DFT results

With PBE, we obtain for FeTeS in #31 (remark: doubtful: it includes the strain energy of another functional's geometry) a mixing enthalpy with respect to Pnnm FeTe2 and Pnnm FeS2 of 75.95 meV atom⁻¹.

Calculations on Fe2TeS3 in #6 with r2SCAN (remark: doubtful: it includes the strain energy of another functional's geometry) yield a mixing enthalpy with respect to Pnnm FeTe2 and Pnnm FeS2 of 110.5 meV atom⁻¹.